{"compound": "La3Cu", "space_group": "Cmcm", "system": "(010) surface, ending in La over 2 La", "method": "r2SCAN meta-GGA", "work function [eV]": 3.11}